Computed values

crystal, symmetry, case, method, result
Cd1 Ga2 O6 Si1, "P3̄m1, no. 164", -, rVV10, atomic volume 11.7 Å3/atom
Nb1 Pt1 Se8 Sn2, "P2/m, no. 10", lattice fixed to that of NbSn₂PtS₈, optPBE-vdW, calculated VBM–CBM gap 0.00 eV